Calculated properties

At the r2SCAN meta-GGA level, interstitial N (N(i)) in 3C-carborundum (total magnetization (μB): 1 for q = 0, 0 for q = -1) (remark: the carrier changes its orbital on the way; one charge would lose its carrier to a band; such barriers missed their lab check, and real ones can be far lower) shows a classical capture barrier from the configuration-coordinate curves (electron capture at charge 0) of 0.42 eV.